Computed values

formula & space group & system & theory & remark & ρ(300 K) [μΩ-cm] \\
\hline
WTi3N4 & Cmm2, no. 35 & - & DFT-r2SCAN & doubtful & 60.1 \\
LaAg3Al2 & P6/mmm, no. 191 & - & DFT-PBEsol & - & 37.4 \\
MgNiP & P4/nmm, no. 129 & - & DFT-PBEsol & - & 20.8 \\
Rh3Ni & P-6m2 & - & DFT-PBEsol & not the ground state; doubtful & 11.7 \\
Ti6GeSi2 & P-62m, no. 189 & - & DFT-PBEsol & - & 38.7 \\
Hf3VCN2 & I4mm, no. 107 & - & DFT-r2SCAN & - & 87.1 \\
TiTa2W3N6 & P3m1, no. 156 & - & DFT-PBEsol & doubtful & 203.4 \\
Cd3Cu & Pmm2 & on the lattice of Ag3Cu & DFT-PBEsol & - & 3.3 \\
Ni2GaAl & P6_3/mmc, no. 194 & - & DFT-PBEsol & - & 6.7 \\
NbLiCu4 & F-43m, no. 216 & - & DFT-PBEsol & - & 50.4 \\
TiMoSi4 & C2/m, no. 12 & - & DFT-PBEsol & - & 14.5 \\
WPd3 & P6_3/mmc, no. 194 & - & DFT-PBEsol & - & 22.1 \\
BaLaRu2Ge2 & P4mm & - & DFT-PBEsol & - & 74.7 \\
Ca2Rh3Sb & R-3m, no. 166 & on the lattice of Ca2Rh3As & DFT-r2SCAN & - & 28.4 \\
HfZrPd2Cu2Al2 & P-4m2, no. 115 & - & DFT-r2SCAN & - & 37.4 \\
WVC2 & P31m, no. 157 & - & DFT-PBEsol & - & 42.6 \\